Computed values

Calculations on C at the Σ9 (114)[1-10] symmetric tilt grain boundary in fcc Cu (interstitial, 0.92 solute atoms per nm²) with r²SCAN + Landauer transport (remark: this method missed its lab check on pure metals' clean boundaries; a lower structure may exist; may not be converged) yield an added area-specific resistance vs. the undoped boundary of 0.111 fΩ m², a RA product of 0.229 fΩ m², a 1 − T̄ (T̄ = mean electron transmission probability) of 20.6 % and an areal Landauer conductance of 0.8987 ×10¹⁵ S/m².